Computed values

densified form of amorphous SiO2, reaction Si-O + NH3 → Si-NH2 + H-O of one molecule with one Si-O bond, for one representative 1.61 Å Si–O bond, attacked Si coordinated by 4 O, leaving O by 2 Si, Si–O–Si angle 148° by PBE0-D3(BJ) on r²SCAN+rVV10 geometries (remark: the same calculation in r2SCAN+rVV10 missed its lab check on reaction energies; the glass is a bond-switching model; other bonds change too) -> energy of reaction from the separated gas molecule and glass, negative when energetically favored 1.35 eV
amorphous In-Zn oxide (In:Zn = 5:1), In atom (bonded to 5 O; to 4 O without the defect; 3.12 Å from the defect) at interstitial H (charge -1; as H on metal; nearest metals Zn at 1.7 Å, In at 2.2 Å, In at 2.4 Å, Zn at 3.1 Å and In at 3.1 Å) by LAK on r²SCAN geometries (remark: such values missed their lab check, which had only other elements; a learned potential made the glass; usually not the lowest form at this charge; includes a lasting rearrangement of the glass) -> ¹¹⁵In nuclear quadrupole coupling constant (C_Q) -54 MHz
bare hexagonal La2O3(0001) surface, O atom (bonded to Ru) of intact adsorbed RuO4, coverage 0.83 × 10¹⁴ cm⁻² by HSE06 ΔSCF on r²SCAN+rVV10 geometries (remark: its lab check passed, but had no case like this; the substrate's O line converged slowly; a little less sure, as it converged slowly) -> O 1s BE shift from the substrate signal 2.17 eV
silicon dangling bond (three carbon neighbors) with added chlorine near the interface between SiO2 and the polar faces of 4H-SiC (model 3), distance from interface 1 0.7 Å, within 4H-SiC, (0001) Si-face in contact with SiO2 by r²SCAN (remark: one site in one model; the site was built around H, so may be tight; a lower structure may be missing; its depth differs with its charge; not checked against measurements) -> passivation energy E_pass vs. Cl2 molecules at EF = Ev + Eg/2 of 4H-SiC (exothermic if negative) -3.26 eV, passivation energy E_pass (HCl in, 1/2 H2 out, negative = exothermic) at midgap Fermi level of 4H-SiC -2.29 eV
(0001) face of beta-Si3N4 bearing 6.0 NH2 and 6.0 NH species per square nanometre, C atom (in a molecule with no bond to the surface; bonded to 3 H and C; one of 2 alike) of intact adsorbed Ru(EtCp)2, coverage 0.67 × 10¹⁴ cm⁻² by r²SCAN ΔSCF on r²SCAN+rVV10 geometries (remark: not checked against measurements) -> core-level C 1s binding-energy shift (relative to C bonded to 3 H and C in gaseous Ru(EtCp)2) -1.17 eV, initial-state part of the C 1s shift (relative to C bonded to 3 H and C in gaseous Ru(EtCp)2) -0.29 eV, final-state (screening) part of the C 1s shift (relative to C bonded to 3 H and C in gaseous Ru(EtCp)2) -0.88 eV
non-crystalline In2O3, In atom (bonded to 5 O; 3.31 Å from the defect) at interstitial H (charge -1; as H on metal; nearest metals In at 1.9 Å, In at 2.0 Å, In at 2.9 Å, In at 3.3 Å and In at 3.4 Å) by HSE06 on r²SCAN geometries (remark: such values missed their lab check, which had only other elements; a learned potential made the glass; the structure isn't a minimum in HSE06; usually not the lowest form at this charge) -> ¹¹⁵In nuclear quadrupole coupling constant (C_Q) -173 MHz
(La, Mo)-codoped t-Hf0.5Zr0.5O2 (P42/nmc) with dopants on 12.5% and 6.25% of cation sites, respectively, fully relaxed, single Hf13Zr13La4Mo2O64 SQS by r²SCAN (remark: not checked against measurements; the tetragonal cell is distorted, and is tetragonal only on average) -> smallest of the three pseudocubic lattice parameters 5.160 Å, median of the three pseudocubic lattice parameters 5.163 Å, longest cell edge in the pseudocubic setting 5.343 Å
C2H4 adsorbed on GaN(0001), with NH2 on three in four of the top Ga atoms and NH3 on the rest, coverage 0.95 per nm², intact by r²SCAN+rVV10 (remark: the slab has an unscreened polarization field) -> sum of the net atomic Bader charges over the adsorbate 0.01 e, vacuum level shift upon adsorption -0.07 eV
the reaction NiCp(NO)* → Ni(Cp)* + NO* on Ni-terminated δ-Ni2Si(100) (axes b < a < c) precovered with 4.8 I per nm², 1.05 nm² cell by harmonic transition-state theory on RPBE//rev-vdW-DF2 (remark: no saddle was found on the path; may be too fast, as any rise to the separated fragments isn't counted; the reactant is unbound in this method, so this means little) -> log₁₀ of the forward rate constant kf (s⁻¹) at 200 °C 11.4, log₁₀ of the forward rate constant kf (s⁻¹) at 300 °C 11.9, log₁₀ of the forward rate constant kf (s⁻¹) at 400 °C 12.2
outward diffusive transport of H at the mixed Si–Ti termination of TiSi(210), axes b < c < a, 1.0 H atoms/nm², from its most stable site 2.15 to 4.3 Å deep to that up to 2.15 Å deep, no tunneling by rev-vdW-DF2 + harmonic transition-state theory (remark: not checked against measurements) -> rate constant at 200 °C expressed as log₁₀(k/s⁻¹) 5.7, rate constant at 300 °C expressed as log₁₀(k/s⁻¹) 7.0, rate constant at 400 °C expressed as log₁₀(k/s⁻¹) 8.0
hydroxylated α-Al2O3(0001), with 15.3 bridging OH per nm², band of the Mo-O stretch of O bonded to Al and Mo (one mode per cell) at the reacting site after the step O-MoF5* + H2O → O-MoF4(OH)* + HF (earlier: MoF6 binds at O-H and loses F as HF), 1.4 nm² cell by PBEsol (remark: not checked against measurements; the product may have lower forms; rough, from few k-points) -> total in-plane IR intensity per cell (both components added) 39 km/mol
a bilayer of GaSe-type Ga2SSe (S-Ga-Ga-Se from the bottom) on GaSe in AbbA AccA stacking, sites lettered from the bottom, anions in capitals, strained to a common lattice by rev-vdW-DF2 (remark: not checked against measurements; sensitive to the choice of valence shells) -> ΔE w.r.t. AbbA BaaB stacking 64.62 meV per unit cell, perpendicular distance between facing atomic planes of neighbouring layers 3.810 Å
germanium-I, substitutional S complexed with interstitial O, at the measured lattice, charge +1, Cs symmetry, local vibrational mode: the 3rd highest of 3 by r²SCAN (remark: the cell may be too small) -> harmonic isotope shift for ³²S → ³⁴S at the S atom of the defect -6.9 cm⁻¹
monoclinic ZrO2 (space group P21/c), Co on Zr's site, charge 0, spin 5/2, about C1 symmetry, nucleus: O with 2 Zr at 2.02 to 2.03 Å and 1 Co at 2.06 Å, 2.06 Å from the atom with the most spin by DD-PBE0 on HSE06 geometries -> isotropic part of the ¹⁷O hyperfine tensor -10.6 MHz, ¹⁷O anisotropic hfi parameter (A∥ − a)/2 -4.19 MHz, ¹⁷O quadrupolar coupling constant CQ -1.59 MHz, N↑ − N↓ in the atom's Voronoi cell 0.125 electrons
Ti substituting for Co at the Σ3 (112)[1-10] symmetric tilt grain boundary of fluorite CoSi2, 0.96 solutes per nm² of boundary by r²SCAN -> shortest Ti–Si interatomic distance 2.42 Å, shortest Ti–Co interatomic distance 2.66 Å, QTAIM (Bader) atomic charge of the Ti solute 1.28 e, GB expansion along the plane normal, referenced to the clean GB 0.01 Å
pristine (110) facet of Ta, ordered monolayer of the alcohol C18H38O (R-OH → RO* + ½ H2, R = octadecyl) by r²SCAN+rVV10 on rev-vdW-DF2 geometries (remark: this kind of calculation missed its lab check) -> coverage Γ of lowest E per molecule (tested at 3.72, 4.35 and 5.21) 3.72 molecules/nm²
(Y, Ta)-codoped t-HfO2 (P42/nmc) with dopants on 6.25% and 6.25% of cation sites, respectively, -2% biaxial strain relative to the polar phase's (001) plane, lowest-energy orientation for this phase, one Hf28Y2Ta2O64 SQS cell by HSE06 on r²SCAN+rVV10 geometries (remark: not checked against measurements; the tetragonal cell is distorted, and is tetragonal only on average) -> energy of the highest filled state with respect to the polar Pca2_1 film's, with the anions as the alignment reference -0.11 eV, CBO with respect to the polar Pca21 film, aligned at the anions 0.09 eV
Si2H6 adsorbed on the bare (111) facet of Pd, coverage 0.95 per nm², reacted: split into 2 × SiH (on Pd) and 4 × H (on Pd), 4 Si-H and 1 Si-Si bonds opened by r²SCAN+rVV10 -> shortest adsorbate–surface Si–Pd distance 2.22 Å, shortest adsorbate–surface H–Pd distance 1.76 Å
rhombohedral bismuth selenide (space group R-3m, no. 166), Mo substituting for Bi, each chemical potential set to the energy per atom of the pure element by HSE06 (remark: a hybrid suits this metal reservoir poorly; not checked against measurements) -> formation energy (EF = Eg/2) 0.09 eV, ground-state defect charge for EF − EV = Eg/2 0.00 e, E_f(q = +1, EF = E_VBM) -0.04 eV, E_f(q = 0, EF = E_VBM) 0.09 eV
polar orthorhombic HfO2 (space group 29) with cation-site Gd at 6.25% and compensating O vacancies on 1.56% of the O sublattice, (001) layer, -1% biaxial strain, one quasi-random Hf30Gd2O63 structure, lowest polarization-inversion path found with no constraint on the path, 32 formula units by HSE06 on r²SCAN+rVV10 geometries (remark: 4f levels left out) -> calculated energy band gap (at the transition state) 5.19 eV
an extra Rh atom in amorphous SiO2 of low density, charge +2, Fermi level at mid-gap, mean over cells' lowest sites by HSE06 on r²SCAN geometries (remark: not checked against measurements; the glass is a bond-switching model) -> solution energy relative to a free rhodium atom 0.96 eV
gallium zinc oxide (amorphous, 1 Ga per 2 Zn), O atom (bonded to 4 Zn; 2.89 Å from the defect) at an O vacancy (charge 0; the missing O was bonded to 1 Ga and 3 Zn; nearest metals Zn at 1.4 Å, Ga at 1.7 Å, Zn at 2.5 Å, Zn at 2.7 Å and Zn at 2.8 Å) by HSE06 on r²SCAN geometries (remark: such values missed their lab check; a learned potential made the glass; the sign means little, as η is near 1) -> NQCC C_Q for ¹⁷O 2.82 MHz
defect complex of Sn_Ga and F near the interface of amorphous Al2O3 on amorphous InGaZnO4, 0.6 angstroms inside the InGaZnO4 (amorphous) from interface 1 by HISS (remark: one site in one model; the passivant doesn't stay bonded at the defect; its depth differs with its charge; not checked against measurements) -> passivation reaction energy referenced to F2 molecules, with the Fermi level at mid-gap of amorphous InGaZnO4 (negative = exothermic) -2.34 eV, reaction energy for passivating the defect with HF and liberating 1/2 H2, Fermi level at the middle of the amorphous InGaZnO4 band gap (exothermic negative) 0.70 eV
InGaZnO4 (amorphous, low density, 4.75 g/cm³), Ga atom (neighbours O at 1.84, 1.86 and 2.16 Å; nearest metal Zn at 2.99 Å; 2.95 Å from the defect) with the most spin in its sphere at an O vacancy with one H 3.6 Å away (charge 0; as H on metal; the missing O was bonded to 1 In, 2 Ga and 1 Zn; the metals nearest to the vacant site are Ga at 1.8 Å, Zn at 2.7 Å, Ga at 3.0 Å, Ga at 3.4 Å and Ga at 3.7 Å) by HSE06 on r²SCAN geometries (remark: not checked against measurements; a learned potential made the glass; this method's Ga and In couplings were 30 to 70% too small in two measured radicals; the isotropic part lacks core polarization; this form is never the stable one in HSE06) -> ⁶⁹Ga isotropic HFC constant 4413 MHz, smallest-magnitude principal component of the ⁶⁹Ga HFC tensor 4337 MHz, intermediate-magnitude ⁶⁹Ga A-tensor principal component 4338 MHz, principal ⁶⁹Ga HFCC (largest in magnitude) 4563 MHz
shorted capacitor of wurtzite Al0.67Sc0.33N (0001) on Mo(110) and under Ti-ended TiN(111), 8 cation planes thick, ordered alloy with zigzag chains of the rarer cation, bcc Mo and rock-salt TiN strained to fit the film, abrupt single-domain model, polarized toward the top interface by r²SCAN+rVV10 (remark: not checked against measurements; the top electrode is strained by up to 5.6%) -> normal component of the zero-field polarization for the geometry of the film's central layers, measured from the centrosymmetric layered hexagonal structure 110.9 μC/cm², electric displacement at the centre of the film 112.8 μC/cm², mid-film strain along the film normal, referenced to bulk with identical in-plane lattice constants 0.6 %
the reaction SiH4* → SiH3* + H* on Si-terminated C54-TiSi2(111) precovered with 15.4 F per nm², 1.36 nm² cell by harmonic transition-state theory on r²SCAN+rVV10//rev-vdW-DF2 (remark: the same calculation in rev-vdW-DF2 missed its lab check on clean surfaces' barriers; the surface itself rearranges; the layer rearranges into a lower form than its reference; the layer has a lower arrangement that the search missed; counts from the reactant's rearranged layer; may include a further rebuilding of the surface; the barrier may be too low, as DFT didn't follow the whole path) -> log₁₀ of the forward rate constant kf (s⁻¹) at 200 °C -2.7, log₁₀ of the forward rate constant kf (s⁻¹) at 300 °C -0.3, log₁₀ of the forward rate constant kf (s⁻¹) at 400 °C 1.4
indium zinc oxide (amorphous, 2 In per 1 Zn), O atom (bonded to 4 In; 2.76 Å from the defect) (the higher in shift of 2 such) at an O vacancy (charge +2; the missing O was bonded to 4 In; nearest metals In at 2.3 Å, In at 2.4 Å, In at 2.5 Å, In at 2.8 Å and Zn at 3.4 Å) by r²SCAN (remark: not checked against measurements; a learned potential made the glass; without the cell's charged background, about 0.2 eV higher per unit of positive charge; with the core hole its sign may differ) -> ΔEB(O 1s, initial state) with respect to the pristine-film O average 0.62 eV, initial-state O 1s core-level binding energy shift relative to the same atom in the defect-free structure 0.44 eV
missing O atom with N added, near the boundary of amorphous HfO2 on amorphous SiO2, 2.7 angstroms inside the HfO2 (amorphous) from interface 1 by r²SCAN (remark: one site in one model; not checked against measurements) -> energy required to remove the N atom to a free neutral atom at fixed defect charge +1 4.07 eV, energy required to remove the N atom to a free neutral atom at fixed defect charge 0 6.37 eV, binding energy of N relative to a free N atom (positive if bound), Fermi level at the CBM of amorphous HfO2 9.31 eV
Si3H8 on CO-covered, Si-terminated NiSi2(111) (CO coverage 7.8 nm⁻²), 1.15 nm² surface supercell by r²SCAN+rVV10//rev-vdW-DF2 (remark: the same calculation in rev-vdW-DF2 missed its lab check on clean surfaces; the surface itself rearranges; the layer rearranges into a lower form than its reference; an adsorbed state may be short-lived; the layer has a lower arrangement that the search missed; the layer is metastable) -> binding energy to the surface (negative if bound) -0.57 eV, change in adsorption energy relative to the clean surface (positive = weaker binding) -0.06 eV
amorphous 1:2:1 indium-gallium-zinc oxide, In atom (bonded to 6 O at 2.06 to 2.34 Å), quenched sample no. 7, free of defects by r²SCAN with semicore states (remark: such values missed their lab check, which had only other elements; a learned potential made the glass) -> ¹¹⁵In nuclear quadrupole coupling constant (C_Q) 237 MHz
vacant Ga site near the interface of pseudomorphic Al0.5Ga0.5N on GaN(0001), 1.0 Å into Al0.5Ga0.5N from interface 2, the N-polarity (000-1) surface of GaN adjoining Al0.5Ga0.5N, 4 N first neighbours by TASK (remark: one site in one model; the defect moves or rebonds away from this site; the same calculation in HSE06 missed its lab check) -> U_eff = E(q+1) + E(q−1) − 2E(q) at q = +3 1.03 eV
aminated monoclinic HfO2(001) slab with 3.8 NH2 and 3.8 OH per nm², both in bridge sites, surface Hf atom (bonded to 5 O and N, and to Cl of the adsorbate; 1.2 Å below the adsorbate-free surface's top heavy atom) beside reacted Cl2 (split into Cl (on Hf) and Cl (on N)), coverage 0.95 × 10¹⁴ cm⁻² by PBEsol ΔSCF on r²SCAN+rVV10 geometries (remark: its lab check passed, but had no case like this; the surface is metastable, as it has a lower form; other products may be lower; less sure for a transition metal in a compound) -> Hf 4f7/2 BE shift from the substrate signal 0.13 eV